Computed values

Q: What does r2SCAN give for Al8Au3Ni in Pm-3m?
A: The magnetic moment per atom is 0.00 Bohr magnetons per atom.

Task: estimate the r2SCAN result for BaIO6RbZn in F-43m.
Answer: magnetic moment per atom 0.00 Bohr magnetons per atom

Q: What does r2SCAN give for Al2As5CuSn2 in C2?
A: The magnetic moment per atom is 0.00 Bohr magnetons per atom.

Task: estimate the optB86b-vdW result for Al3CsLiSbTe4 in Pmm2.
Answer: magnetic moment per atom 0.00 Bohr magnetons per atom

Q: What does SCAN give for Ru3Nb4O14 in P42/mnm (remark: the magnetic order is undecided)?
A: The magnetic moment per atom is 0.10 Bohr magnetons per atom.

Task: estimate the r2SCAN+rVV10 result for lanthanum in P6/mmm.
Answer: magnetic moment per atom 0.00 Bohr magnetons per atom

Q: What does r2SCAN give for magnesium arsenate in P21/c?
A: The magnetic moment per atom is 0.00 Bohr magnetons per atom.

Q: What does r2SCAN give for manganese niobate in P21/c?
A: The magnetic moment per atom is 0.00 Bohr magnetons per atom.